Calculated properties

According to r2SCAN meta-GGA, aluminium (Al) (space group Fd-3m) has a density ρ of 1.64 g/cm3, a cohesive energy of 2.78 eV/atom and an electronic DOS g(EF) of 0.747 per eV per atom. Measurements on Al (Fm-3m) find a cohesive energy of 3.34 eV per atom. Measurements on Al (fcc, Fm-3m) find a density of 2.7 g/cm³.

According to r2SCAN meta-GGA, FeIr (space group P-6m2) has a density ρ of 15.56 g/cm3, an E_hull (compound itself excluded from the hull) of 108 meV per atom, a cohesive energy of 5.99 eV/atom and an electronic DOS g(EF) of 0.68 per eV per atom.